Calculated properties

Compound & Space group & System & Theory & Remark & DOS within ~0.2 eV of EF [states/eV per atom] \\
\hline
intermetallic Ag2NiAu & P4/mmm & external pressure of 6 GPa & TPSS & doubtful: the average over energy may be far from the value at the Fermi level itself, and can even change the other way & 0.592 \\
FeB-type TiB & - & - & BEEF-vdW & - & 0.511 \\
intermetallic Ca3Mg & Cmcm & - & r2SCAN & - & 1.091 \\
intermetallic Li2MgSn & F-43m & - & LDA & - & 0.066 \\